DFT results

Crystal & Space group & Method & Cell volume per atom [Å^3/atom] \\
\hline
ordered Hf$_{0.5}$Ti$_{0.5}$Se$_{2}$ & Cmmm & PBEsol & 23.6 \\